{"formula": "WPt6Cu", "sg": "P4/mmm", "xc": "vdW-DF3-opt2", "density of states within about 0.4 eV of the Fermi level [states/eV per atom]": 0.726}